First-principles data

We ran PBEsol on HfNi4Hg (F-43m, no. 216) and found that its E_f is -0.38 eV per atom.
We ran GLLB-SC on Mg2Zn2S2SeTe (Pmm2) (1 + 1 superlattice) and found that its hole effective mass (harmonic mean over directions) is 0.642 m_e.